Computed values

When the gas-phase dissociative ionization e⁻ + TiF4(NHMe2) → TiF3(NHMe2)⁺ + F + 2 e⁻ is calculated with r2SCAN-D4//ωB97X-D3(BJ) (remark: not checked against measurements), the thermochemical reaction threshold ΔE(0 K) is 12.24 eV.
We ran CCSD(T)//ωB97X-D3(BJ) on the gas-phase ion-pair formation e⁻ + Pt(CO)2(OH2) → Pt(CO)2⁻ + H2O⁺ + e⁻ (remark: not checked against measurements) and found that its thermochemical reaction threshold ΔE(0 K) is 11.73 eV.
We ran B2GP-PLYP-D3(BJ)//ωB97X-D3(BJ) on the gas-phase dissociative ionization e⁻ + TiCl4(PMe3) → TiCl4 + PMe3⁺ + 2 e⁻ (remark: not checked against measurements) and found that its thermochemical reaction threshold ΔE(0 K) is 8.64 eV.
We ran PBE0-D3(BJ)//ωB97X-D3(BJ) on the gas-phase ion-pair formation e⁻ + HfCpH3 → HfH3⁺ + Cp⁻ + e⁻ (remark: not checked against measurements) and found that its thermochemical reaction threshold ΔE(0 K) is 10.49 eV.
We ran B2GP-PLYP-D3(BJ)//ωB97X-D3(BJ) on the gas-phase dissociative ionization e⁻ + Sn(vinyl)4 → Sn(vinyl)3 + C2H3⁺ + 2 e⁻ (remark: not checked against measurements) and found that its thermochemical reaction threshold ΔE(0 K) is 11.84 eV.
We ran B2GP-PLYP-D3(BJ)//ωB97X-D3(BJ) on the gas-phase dissociative electron attachment e⁻ + TiCl3(NEtMe) → TiCl3⁻ + NEtMe (remark: not checked against measurements) and found that its thermochemical reaction threshold ΔE(0 K) is 1.41 eV.
We ran ωB97M-V//ωB97X-D3(BJ) on the reaction NO2(g) + e⁻ → NO⁺(g) + O(g) + 2e⁻ (remark: not checked against measurements) and found that its thermochemical reaction threshold ΔE(0 K) is 12.45 eV.
We ran ωB97M-V//ωB97X-D3(BJ) on the gas-phase dissociative electron attachment e⁻ + SnF(NH2)3 → SnF(NH2)2⁻ + NH2 (remark: not checked against measurements) and found that its thermochemical reaction threshold ΔE(0 K) is 0.54 eV.
When the electron-induced heterolytic cleavage YF2 → YF⁺ + F⁻ in the gas phase is calculated with CCSD(T)//ωB97X-D3(BJ) (remark: not checked against measurements), the thermochemical reaction threshold ΔE(0 K) is 9.53 eV.
When the gas-phase dissociative ionization e⁻ + TiCp2Cl2 → TiCpCl2⁺ + Cp + 2 e⁻ is calculated with r2SCAN-D4//ωB97X-D3(BJ) (remark: not checked against measurements), the thermochemical reaction threshold ΔE(0 K) is 9.88 eV.
We ran B2GP-PLYP-D3(BJ)//ωB97X-D3(BJ) on the reaction CuCl(PF3)(g) + e⁻ → Cu(PF3)⁺(g) + Cl(g) + 2e⁻ (remark: not checked against measurements) and found that its thermochemical reaction threshold ΔE(0 K) is 11.47 eV.
When the reaction Ti(SH)(g) + e⁻ → Ti⁻(g) + SH(g) is calculated with r2SCAN-D4//ωB97X-D3(BJ) (remark: not checked against measurements), the thermochemical reaction threshold ΔE(0 K) is 3.07 eV.
We ran ωB97M-V//ωB97X-D3(BJ) on the gas-phase dissociative ionization e⁻ + SbHBr → SbH + Br⁺ + 2 e⁻ (remark: not checked against measurements) and found that its thermochemical reaction threshold ΔE(0 K) is 14.28 eV.
We ran B2GP-PLYP-D3(BJ)//ωB97X-D3(BJ) on the electron-induced heterolytic cleavage AsHCl2 → AsCl2⁺ + H⁻ in the gas phase (remark: not checked against measurements) and found that its thermochemical reaction threshold ΔE(0 K) is 10.76 eV.
When the gas-phase dissociative electron attachment e⁻ + ScCl2(NHMe) → ScCl2 + NHMe⁻ is calculated with PBE0-D3(BJ)//ωB97X-D3(BJ) (remark: not checked against measurements), the thermochemical reaction threshold ΔE(0 K) is 3.82 eV.
When the gas-phase dissociative electron attachment e⁻ + WOCl4(NHMe2) → WOCl4⁻ + HNMe2 is calculated with ωB97M-V//ωB97X-D3(BJ) (remark: not checked against measurements), the thermochemical reaction threshold ΔE(0 K) is -2.76 eV.
When the gas-phase dissociative electron attachment e⁻ + RuMeF3 → RuF3 + CH3⁻ is calculated with r2SCAN-D4//ωB97X-D3(BJ) (remark: not checked against measurements; a ground state's spin is unsure), the thermochemical reaction threshold ΔE(0 K) is 2.26 eV.
We ran r2SCAN-D4//ωB97X-D3(BJ) on the reaction SiFBr3(g) + e⁻ → SiFBr2⁺(g) + Br(g) + 2e⁻ (remark: not checked against measurements) and found that its thermochemical reaction threshold ΔE(0 K) is 11.87 eV.
We ran ωB97M-V//ωB97X-D3(BJ) on the InH(OH2) + H⁻ channel of DEA to gaseous InH2(OH2) (remark: not checked against measurements) and found that its thermochemical reaction threshold ΔE(0 K) is 0.78 eV.
We ran r2SCAN-D4//ωB97X-D3(BJ) on the gas-phase dissociative ionization e⁻ + Mo(MeCp)(CO)2(NO) → Mo(CO)2(NO) + MeCp⁺ + 2 e⁻ (remark: not checked against measurements; the double hybrid and the other functionals disagree; a ground state's spin is unsure) and found that its thermochemical reaction threshold ΔE(0 K) is 12.61 eV.
When the gas-phase ion-pair formation e⁻ + Ga(acac)3 → Ga(acac)2⁺ + acac⁻ + e⁻ (acac: acetylacetonato) is calculated with ωB97M-V//ωB97X-D3(BJ) (remark: not checked against measurements), the thermochemical reaction threshold ΔE(0 K) is 6.03 eV.
When gas-phase negative ion formation via e⁻ + RuBr4 → RuBr3⁻ + Br is calculated with r2SCAN-D4//ωB97X-D3(BJ) (remark: not checked against measurements), the thermochemical reaction threshold ΔE(0 K) is -1.21 eV.
We ran B2GP-PLYP-D3(BJ)//ωB97X-D3(BJ) on the Zn(NC4H8) + Cl⁻ channel of DEA to gaseous ZnCl(NC4H8) (ligand: pyrrolidino) (remark: not checked against measurements) and found that its thermochemical reaction threshold ΔE(0 K) is 1.01 eV.
We ran PBE0-D3(BJ)//ωB97X-D3(BJ) on the gas-phase dissociative ionization e⁻ + ZnEt(NHMe) → ZnEt + NHMe⁺ (rearranged) + 2 e⁻ (remark: not checked against measurements) and found that its thermochemical reaction threshold ΔE(0 K) is 9.11 eV.
We ran ωB97M-V//ωB97X-D3(BJ) on the gas-phase dissociative electron attachment e⁻ + Ir(NMe2)3 → Ir(NMe2)2 + NMe2⁻ (remark: not checked against measurements) and found that its thermochemical reaction threshold ΔE(0 K) is 2.43 eV.
When the gas-phase dissociative ionization e⁻ + FeCp2 → FeCp⁺ + Cp + 2 e⁻ is calculated with PBE0-D3(BJ)//ωB97X-D3(BJ) (remark: not checked against measurements), the thermochemical reaction threshold ΔE(0 K) is 10.48 eV.
When the electron-induced heterolytic cleavage CFBr → CF⁺ + Br⁻ in the gas phase is calculated with PBE0-D3(BJ)//ωB97X-D3(BJ) (remark: not checked against measurements), the thermochemical reaction threshold ΔE(0 K) is 8.89 eV.
When the gas-phase ion-pair formation e⁻ + Mo(NtBu)2Br → Mo(NtBu)Br⁻ + NtBu⁺ (rearranged) + e⁻ is calculated with B2GP-PLYP-D3(BJ)//ωB97X-D3(BJ) (remark: not checked against measurements; spin-contaminated), the thermochemical reaction threshold ΔE(0 K) is 9.54 eV.
We ran ωB97M-V//ωB97X-D3(BJ) on the gas-phase reaction e + MnBr(CO)4 → CO⁺ + MnBr(CO)3 + 2e (remark: not checked against measurements) and found that its thermochemical reaction threshold ΔE(0 K) is 15.16 eV.
We ran CCSD(T)//ωB97X-D3(BJ) on the gas-phase dissociative ionization e⁻ + i-Si4H10 → Si(SiH3)3 + H⁺ + 2 e⁻ (remark: not checked against measurements) and found that its thermochemical reaction threshold ΔE(0 K) is 17.17 eV.
When the gas-phase dissociative electron attachment e⁻ + SiCl2(OMe) → SiCl2 + OCH3⁻ is calculated with ωB97M-V//ωB97X-D3(BJ) (remark: not checked against measurements), the thermochemical reaction threshold ΔE(0 K) is 1.38 eV.
When the gas-phase dissociative ionization e⁻ + AsH → As⁺ + H + 2 e⁻ is calculated with PBE0-D3(BJ)//ωB97X-D3(BJ) (remark: not checked against measurements; an atom's spin-orbit lowering may be too small), the thermochemical reaction threshold ΔE(0 K) is 12.56 eV.